Simulation summary

LuPt (space group Pnma, #62) | DFT (r2SCAN) | density ρ: 14.85 g/cc | energy relative to competing phases: -84 meV per atom | atomization energy per atom: 6.39 eV/atom | DOS(E_F): 0.52 per eV per atom
Sr2GaN(010) (space group Pnma, #62) | DFT (r2SCAN) | work function: 2.4 eV
K2CdGeTe4 (space group I-42m, #121) | hybrid DFT (HSE06) | calculated lowest direct bandgap: 1.41 eV | calculated E_g^SOC: 1.08 eV
Cu3SnS4 (space group I-42m, #121) | hybrid DFT (HSE06) | density ρ: 4.66 g/cc [experimental value: density 4.56 g/cm³ (kuramite, calculated from cell, X-ray)]
NaB3H8 (sodium octahydrotriborate) (space group Pmmn, #59) | r2SCAN+rVV10 | density ρ: 1.04 g/cc | energy relative to competing phases: 62 meV per atom | atomization energy per atom: 3.43 eV/atom
UFeZn2 (space group P21/m) | DFT (r2SCAN) | minimum site-exchange energy of two unlike atoms: 1.61 eV
TiNb2C3 (space group C2/m, #12) | DFT (r2SCAN) | density ρ: 6.85 g/cc | energy relative to competing phases: -2 meV per atom | atomization energy per atom: 7.50 eV/atom | DOS(E_F): 0.31 per eV per atom
ZrB12 (zirconium dodecaboride) (space group Fm-3m, #225) | DFT-PBEsol | magnetization M: 0.0 Bohr magnetons per atom
Ta4CN (space group C2/m), (100) surface, slab: large | DFT (r2SCAN) | r²SCAN ΔE_ads(F): -1.932 eV
YSc7In8Se16 (space group C2/m), (001) surface | DFT (r2SCAN) | surface formation energy: 0.1 J m⁻²
Sr15Cu8CoO24 (space group C2, #5) | r2SCAN+U | largest site-resolved magnetic moment: 2.64 Bohr magnetons | μ_0M_s: 0.02 T
Ag6TcF12 (space group R-3, #148) | DFT (r2SCAN) | density ρ: 5.66 g/cc | energy relative to competing phases: -5 meV per atom | atomization energy per atom: 3.36 eV/atom | DOS(E_F): 0.40 per eV per atom
Bi3SbTe6 (space group P21/m), (10-3) surface | r2SCAN+D4 | surface formation energy: 0.2 J m⁻²
Heusler Co2NbGa(111) | r2SCAN+rVV10 | surface formation energy: 3.1 J m⁻²
Ca2(O2)F2 (space group Cmce, #64) | hybrid DFT (HSE06) | calculated E_gap: 5.4 eV
Ti5Re4Zn (space group R-3m, #166) | DFT (r2SCAN) | average volume per atom: 15 Å3/atom